gallium nitride, Fe at the Ga position complexed with Sc at the Ga position (FeGa–ScGa), charge +1, spin 2, about C1 symmetry, nucleus: Ga with 4 N at 1.93 to 2.01 Å, 3.15 Å from the atom with the most spin | PBEsol on HSE06 geometries | CQ(⁶⁹Ga) 20.5 MHz | spin density integrated over the atom's Voronoi cell 0.007 electrons
β-gallium oxide, Li at the Ga position complexed with N at the O position (LiGa–NO), charge +1, spin 1, on the Ga site with 4 O at a mean 1.84 Å and the O site with 3 Ga at a mean 1.91 Å, about C1 symmetry, nucleus: Ga with 4 O at 1.83 to 1.85 Å, 3.99 Å from the atom with the most spin | HSE06 | CQ(⁶⁹Ga) 16.8 MHz | ηQ 0.66 | spin density integrated over the atom's Voronoi cell 0.002 electrons | atomic s spin population ρs (PAW sphere) 0.001 electrons | spin-up minus spin-down p occupation in the atom's PAW sphere 0.002 electrons | Nd↑ − Nd↓ in the atom's PAW sphere 0.001 electrons